Simulation summary

compound  symmetry  case  theory  remark  electron affinity [eV]
(100) HgZn2Te3 surface  I-4m2, #119  film 4.4 angstroms in thickness  HSE06  -  3.19
(110) Cs2SrSn2S4 surface  C2/m, #12  film 7.9 angstroms in thickness  rSCAN  -  2.34
Mg2Cr2O7  -  slab cut parallel to the (110) plane, ≈15-Å-thick layer with the outermost O substituted by S, indices in the ordered crystal's lattice basis  r2SCAN  -  5.73
Mo3S2Se4  -  V_Se⁰ defect (site 1 of 4) in a sheet, supercell of 27 atoms  r²SCAN+D3(BJ)-ATM  doubtful  4.45
Li2HfCl6  -  Br substituting for Cl in a sheet, 1 in 24  HSE06  -  3.42
powellite (calcium molybdate)  -  (001) facet, film 5.7 angstroms in thickness  r²SCAN+rVV10  -  3.64
(010) Na2HgF4 surface  C2/m, #12  film 5.1 angstroms in thickness  HSE06  -  3.39
(001) Rb2CaBr4 surface  C2/m, #12  film 8.1 angstroms in thickness  HLE17  -  1.94
(010) ordered Cd0.2Hg0.8S surface  Cm, #8  film 4.2 angstroms in thickness  HSEsol  -  3.99
(100) KAg2PSe4 surface  I-42m, #121  film 13.7 angstroms in thickness  MS0  -  3.50
(110) Sn2OFBr surface  Cmme, #67  film 10.3 angstroms in thickness  LDA  -  3.38
cesium hexachloroplumbate(IV)  P-3m1, #164  (10-10) facet, film 12.6 angstroms in thickness  r2SCAN  -  4.85
(11-20) YZnAsO surface  R-3m, #166  film 3.9 angstroms in thickness  LDA  -  3.36
Cu2HfSe3  P2_1/m, #11  nanosheet, 2L  rVV10  -  4.54
(100) cesium uranate surface  I4/mmm, #139  film 8.7 angstroms in thickness  HSEsol  -  1.03
(100) YSc4N5 surface  C2/m, #12  film 9.3 angstroms in thickness  r2SCAN  -  2.97